DFT results

scalar-relativistic CCSD(T) gives a free pair of neutral scandium and technetium atoms (ΔE = E_pair − ΣE_atom, lowest electronic state identified) (remark: not checked against measurements) an interaction energy (1.5 Å apart) of 4.963 eV, an interaction energy (1.6 Å apart) of 1.624 eV and an interaction energy (2 Å apart) of -1.971 eV.
scalar-relativistic LDA predicts that a free pair of neutral silver and cadmium atoms (ΔE = E_pair − ΣE_atom, lowest electronic state identified) (remark: not checked against measurements) has an interaction energy (2.4 Å apart) of -0.738 eV and an interaction energy (2.6 Å apart) of -0.880 eV.
scalar-relativistic MP2 gives an isolated pair of neutral H and Kr atoms (lowest electronic state found, relative to the separate atoms) (remark: not checked against measurements) an interaction energy (0.05 Å apart) of 6967.0 eV, an interaction energy (0.07 Å apart) of 4366.8 eV, an interaction energy (0.1 Å apart) of 2564.8 eV, an interaction energy (0.125 Å apart) of 1790.0 eV, an interaction energy (0.15 Å apart) of 1303.6 eV and an interaction energy (0.2 Å apart) of 749.2 eV.
scalar-relativistic LDA gives a free pair of neutral neon and strontium atoms (ΔE = E_pair − ΣE_atom, lowest electronic state identified) (remark: not checked against measurements) an interaction energy (1.1 Å apart) of 45.45 eV, an interaction energy (1.2 Å apart) of 31.07 eV, an interaction energy (1.3 Å apart) of 21.15 eV, an interaction energy (1.4 Å apart) of 14.23 eV, an interaction energy (1.5 Å apart) of 9.455 eV and an interaction energy (1.6 Å apart) of 6.213 eV.
scalar-relativistic r2SCAN gives a free pair of neutral iron and hafnium atoms (ΔE = E_pair − ΣE_atom, lowest electronic state identified) (remark: not checked against measurements) an interaction energy (0.3 Å apart) of 10259.2 eV, an interaction energy (0.35 Å apart) of 6801.6 eV, an interaction energy (0.4 Å apart) of 4591.4 eV, an interaction energy (0.45 Å apart) of 3180.4 eV, an interaction energy (0.5 Å apart) of 2264.7 eV and an interaction energy (0.6 Å apart) of 1213.0 eV.
scalar-relativistic r2SCAN predicts that a free pair of neutral cadmium and tungsten atoms (ΔE = E_pair − ΣE_atom, lowest electronic state identified) (remark: not checked against measurements) has an interaction energy (0.9 Å apart) of 423.2 eV and an interaction energy (1 Å apart) of 262.8 eV.
scalar-relativistic CCSD(T) predicts that a free pair of neutral iodine and mercury atoms (ΔE = E_pair − ΣE_atom, lowest electronic state identified) (remark: not checked against measurements) has an interaction energy (1 Å apart) of 367.9 eV, an interaction energy (1.1 Å apart) of 235.3 eV, an interaction energy (1.2 Å apart) of 151.9 eV, an interaction energy (1.3 Å apart) of 99.01 eV, an interaction energy (1.4 Å apart) of 65.13 eV and an interaction energy (1.5 Å apart) of 43.08 eV.
scalar-relativistic LDA predicts that a free pair of neutral fluorine and manganese atoms (ΔE = E_pair − ΣE_atom, lowest electronic state identified) (remark: not checked against measurements) has an interaction energy (0.9 Å apart) of 44.96 eV, an interaction energy (1 Å apart) of 25.96 eV, an interaction energy (1.1 Å apart) of 13.93 eV, an interaction energy (1.2 Å apart) of 5.296 eV, an interaction energy (1.3 Å apart) of 0.055 eV and an interaction energy (1.4 Å apart) of -2.943 eV.